Compound	Symmetry	System	Method	Remark	Result
parallel bilayer of boron phosphide on WS2 midway between AbA Bc and AbA Ca stacking	-	registry given bottom first, anions in caps, strained to a shared lattice constant a	optB86b-vdW	not checked against measurements	electrostatic potential jump from the vacuum below to the vacuum above 156.0 mV
the gas-phase protolysis WH2Cp2 + CH3OH → WH2(CH3O)Cp + CpH	-	-	transition-state theory with Eckart tunneling on PBE0-D3(BJ)//ωB97X-D3(BJ)	the same calculation in ωB97M-V missed its lab check on rates; part of the path wasn't followed, so the barrier may be higher	log10 rate constant (cm3 molecule-1 s-1, 100 °C, high-P limit) -34.1; log10 rate constant (cm3 molecule-1 s-1, 200 °C, high-P limit) -30.0; log10 rate constant (cm3 molecule-1 s-1, 300 °C, high-P limit) -27.3; log10 rate constant (cm3 molecule-1 s-1, 400 °C, high-P limit) -25.3
ferromagnetic Ni(111) slab with one As-for-Ni substitution 2.0 Å below the surface	-	-	r2SCAN+rVV10 on rescaled rev-vdW-DF2 geometries	the same calculation in rev-vdW-DF2 missed its lab check on pure metals	E_f(As_Ni) vs. AsH3(g) − 3/2 H2(g) and FM solid Ni -0.97 eV; segregation energy ΔE_seg referenced to a like site 4.0 Å beneath the surface (negative values favour this site) 0.11 eV
a-InGaO (In:Ga = 1:2)	-	In atom (with a share of the trapped electrons; neighbours O at 2.02, 2.12 and 2.19 Å; nearest metal Ga at 2.54 Å; 2.08 Å from the defect) at an O vacancy (charge 0; the missing O was bonded to 1 In and 2 Ga; nearest metals Ga at 1.4 Å, Ga at 2.0 Å, In at 2.1 Å, Ga at 3.4 Å and Ga at 3.4 Å)	r2SCAN meta-GGA	not checked against measurements; a learned potential made the glass; with the core hole its sign may differ	In 1s binding energy shift without final-state effects, relative to the In average in the defect-free film 0.04 eV; In 1s BE shift (initial state only, same atom, defective minus pristine) 0.15 eV
the aqueous cleavage of the Si-N bond of Si(OH)3-NHSiH3 (a cluster model of silicon nitride) by H2O2 (keeping its O-O bond)	-	3 further explicit waters, etchant at 1 mol/L, associative path	ωB97M-V/SMD//B3LYP-D4	this method missed its lab check	electronic energy of the reactant complex relative to the isolated reactants -43.4 kJ mol⁻¹; electronic energy of TS1 (Si–O bond formation and H transfer) relative to the separated reactants 16.0 kJ mol⁻¹; electronic energy of INT1 (adduct) relative to the isolated reactants 15.0 kJ mol⁻¹; TS2 electronic energy (H transfer, vs. free reactants) 15.5 kJ mol⁻¹; electronic energy of the addition intermediate Int2 relative to the separated-reactant asymptote -49.3 kJ mol⁻¹; ΔE(TS3, Si–N cleavage) relative to isolated reactants -23.8 kJ mol⁻¹
polar orthorhombic HfO2 with Ce substituting for 37.5% of the cations	-	cell relaxed to zero stress, single Hf20Ce12O64 SQS, lowest-energy polarization inversion path found with no imposed uniformity, 32 f.u.	HSE06 on r2SCAN+rVV10 geometries	the polar phase is strongly distorted	calculated energy gap (at the transition state) 3.73 eV
gas-phase dissociative ionization e⁻ + BMe2(OH2) → BMe2⁺ + H2O + 2 e⁻	-	-	PBE0-D3(BJ)//ωB97X-D3(BJ)	not checked against measurements	thermodynamic threshold (T = 0 K) 6.30 eV
4H-SiC	P63mc	Ge on Si's site next to interstitial H, 4H polytype, charge 0, spin 1/2, on the quasi-cubic site of Si, about Cs symmetry, nucleus: C with 3 Si at 1.87 to 1.90 Å, 1 Ge at 1.96 Å and 1 H at 2.11 Å, 2.11 Å from the atom with the most spin, mean of 2 alike	r2SCAN on HSE06 geometries	this charge is never the stable one	integrated spin magnetization in the atom's Voronoi volume 0.035 electrons
amorphous HfO2 with 6.7 OH per nm²	-	reaction O-H* + HfCp(NMe2)3 → O-Hf(C5H5)(NMe2)2* + HNMe2 (HfCp(NMe2)3 = (cyclopentadienyl)tris(dimethylamido)hafnium), 1.19 nm² cell, gas at 10 Pa	transition-state theory on rev-vdW-DF2//r2SCAN+rVV10	this method missed its lab check on sticking probabilities; a lower path may exist; includes a rearrangement of the surface; one patch of a glass that a learned potential made	log₁₀ of the net reaction rate per surface site (s⁻¹) at 150 °C, side reactions ignored 4.1; log₁₀ of the net reaction rate per surface site (s⁻¹) at 250 °C, side reactions ignored 4.1; log₁₀ of the net reaction rate per surface site (s⁻¹) at 350 °C, side reactions ignored 3.7; log₁₀ of the net reaction rate per surface site (s⁻¹) at 450 °C, side reactions ignored 2.5
m-HfO2(001)/a-SiO2 heterostructure	-	O atom (bonded to 3 Si at 1.82 to 1.83 Å; 5.0 Å from the defect's centre; 3.3 Å into the amorphous SiO2 from the interface) at an O vacancy (charge +2; 0.5 Å into the monoclinic HfO2 from the interface) in a stack	r2SCAN ΔSCF on HSE06 geometries	atoms' shifts narrowly missed their lab check; one small model of the interface; atoms move off their sites; not converged with the cell's size	ΔE_B(O 1s) relative to the same atom in the defect-free system 2.55 eV
CsCl-type RhAl(110) / 4 atomic planes of rock-salt TiN(001) / CsCl-type RhAl(110) junction	-	layers given from bottom to top, coincidence supercell of 7:10:7 surface cells, strain ≤ 1%, close-packed directions rotated by 9° then 9° from one crystal to the next	PBEsol + Landauer transport	the same calculation in r2SCAN missed its lab check on sharp joins of pure metals; an idealized interface	RA product 6.01 fΩ m²; ⟨R⟩, average electron reflection probability 71.5 %; G/A (Landauer) 0.1189 ×10¹⁵ S/m²
the gas-phase dissociative ionization e⁻ + YCl2(OiPr) → YCl2 + OiPr⁺ (rearranged) + 2 e⁻	-	-	B2GP-PLYP-D3(BJ)//ωB97X-D3(BJ)	not checked against measurements	thermodynamic threshold (T = 0 K) 10.73 eV
amorphous Si3N4 with surface NH2 (4.3 nm⁻²) and NH (4.3 nm⁻²)	-	band of the antisymmetric N-H stretch of weakly hydrogen-bonded NH2 bonded to Si (mixed with the symmetric N-H stretch of hydrogen-bonded NH2 bonded to Si; one mode per cell), supercell cross-section 1.2 nm²	rev-vdW-DF2	such values missed their lab check in r2SCAN+rVV10; one small patch, and a learned potential made the glass	harmonic normal-mode frequency 3405 cm-1
reaction CoCp2* + H* → Co(Cp)* + CpH* on Co/Si-terminated CoSi(100)	-	-	harmonic transition-state theory on r2SCAN+rVV10//rev-vdW-DF2	the same calculation in rev-vdW-DF2 missed its lab check on barriers; the energy of spin polarization is rev-vdW-DF2's; may be too high, as its change with spin is borrowed; the path may rise further; only an estimate, as no saddle converged; the slab's lower magnetic state isn't used	log10 of the forward rate constant in site⁻¹ s⁻¹ at 200 °C and unit coverages -5.6; log10 of the forward rate constant in site⁻¹ s⁻¹ at 300 °C and unit coverages -2.3; log10 of the forward rate constant in site⁻¹ s⁻¹ at 400 °C and unit coverages 0.0; common logarithm of the rate constant of the back reaction in s⁻¹ per site, at 300 °C and unit coverages -18.9
Cu at the Σ3 (112)[1-10] symmetric tilt grain boundary in fcc Rh	-	one solute atom per 0.71 nm²	r2SCAN meta-GGA	only its sign was checked against measurements	effect of solute on work of separation, per solute atom, Rice-Wang (positive = cohesion-enhancing, negative = embrittling), ground-state solute site on either fracture surface -0.45 eV; work of separation with solute minus that without, per area (solute at the most stable site of either fracture surface) -0.10 J/m^2
gas-phase reaction SiCl(OMe)3 → SiCl(OMe)2 + OMe	-	-	PBE0-D3(BJ)	not checked against measurements	BDE_298 478.9 kJ mol⁻¹; entropy change of the reaction at 298 K and 1 bar 186 J/(mol K)
(101)-oriented alpha-cristobalite SiO2 with 4.9 Q3 Si-OH surface sites per nm²	-	band of the rock of CH3 bonded to N (mixed with the antisymmetric deformation of CH3 bonded to N; the highest in wavenumber of 3 such; one mode per cell) at the reacting site after the step O-H* + Mo(NtBu)2(NMe2)2 → O-Mo(NtBu)2(NMe2)* + HNMe2, supercell cross-section 1.6 nm²	r2SCAN+rVV10	not checked against measurements; the product may have lower forms	per-cell infrared absorption intensity for light polarized normal to the surface 3.5 km/mol
isolated neutral Si–La atom pair	-	b = 0 trajectory on the lowest electronic state found, as a function of relative translational energy	scalar-relativistic r2SCAN	not checked against measurements	minimum approach distance at an energy of 300 eV 0.808 Å; minimum approach distance at an energy of 1000 eV 0.562 Å; minimum approach distance at an energy of 3000 eV 0.3794 Å
insertion reaction PtCl2(CO)2 + SiF2 → Pt(SiClF2)Cl(CO)2 in the gas phase	-	-	transition-state theory with Eckart tunneling on ωB97M-V//ωB97X-D3(BJ)	this method missed its lab check on rates; a lower saddle may exist; overstated, as the saddle lies below the reactants; may be far slower at low pressure	log10 per-collision reaction probability (HPL, 100 °C) -4.7; log10 per-collision reaction probability (HPL, 200 °C) -4.8; log10 per-collision reaction probability (HPL, 300 °C) -4.9; log10 per-collision reaction probability (HPL, 400 °C) -4.9
the gas-phase dissociative ionization e⁻ + CCl2Br2 → CCl2Br⁺ + Br + 2 e⁻	-	-	ωB97M-V//ωB97X-D3(BJ)	-	thermodynamic threshold (T = 0 K) 10.11 eV
TiO2:Zr (rutile, 1 Zr_Ti in 8 f.u.)	-	(110) film at -2% biaxial strain, space group Imm2, the ideal rutile cell's axes a ≤ b	GGA-PBEsol	the same calculation in PBEsol on the r2SCAN+rVV10 structure missed its lab check; for one orientation of the dopants	clamped-ion permittivity ε_∞,a 6.80; high-frequency dielectric constant along b 6.80; electronic (ion-clamped) permittivity along c 8.10
(2×1)-reconstructed Si(100) with OH/H-capped dimers (one of each per dimer), every OH on the same side of the row	-	etch step (*Si)2(*SiH)Si(OH) + HF(g) → (*Si)2(*SiH)SiF + H2O(g) (HF replacing OH), 1.18 nm^2 surface supercell	ωB97M-V//r2SCAN+rVV10	not checked against measurements	reactant adsorption energy before reaction (negative means binding) -0.66 eV; energy of reaction between the separated reactants and the separated products -0.33 eV; ΔE_rxn (separated reactants → adsorbed products, before desorption) -0.76 eV; desorption energy of the volatile product 0.43 eV
gaseous SiMe(OH)	-	name: hydroxo(methyl)silicon	B2GP-PLYP-D3(BJ)//ωB97X-D3(BJ)	not checked against measurements	vertical ionisation energy (VIE) 8.46 eV; adiabatic ionization potential 8.06 eV
isolated neutral Ar–Cd atom pair	-	b = 0 trajectory on the lowest electronic state found, as a function of relative translational energy	scalar-relativistic r2SCAN	not checked against measurements	minimum approach distance at an energy of 1 eV 2.425 Å; minimum approach distance at an energy of 3 eV 2.064 Å; minimum approach distance at an energy of 10 eV 1.699 Å; minimum approach distance at an energy of 30 eV 1.392 Å; minimum approach distance at an energy of 100 eV 1.069 Å; minimum approach distance at an energy of 300 eV 0.817 Å